Computed values

Within r2SCAN, ScGaAl2N4 (Pm) (+3% biaxial strain in the (010) plane) is found to have a mean electron effective mass of 0.32 m_e.

Within PBEsol, Ge2WO5 (C2/m) is found to have a hole mass (harmonic mean over directions) of 2.737 m_e.

Mg3InAlO6 (R3m) was studied in revPBE, where its calculated smallest direct gap equals 1.925 eV.

Ge₃Si₇ (R3m) (-1% (0001) biaxial strain) was studied in PBEsol, where its volume equals 20 Å³/atom.